First-principles data

crystal; symmetry; case; theory; cubic forces at classical thermal displacements percent of harmonic; four phonon percent of heat carrying phonons scattering; tunnelling percent of conductivity
Ba3FeUS6 (barium iron uranium sulfide); No. 167; 300 K; r2SCAN+rVV10; 19; 4; 14
InO(OH); Pmn21; at 600 K; r2SCAN; 27; 9; 4